crystal, symmetry, functional, average distance from the Lu site to its 4 nearest neighbors [Å]
Cu₂Lu₂STe₃, "C2, No. 5", r2SCAN, 2.885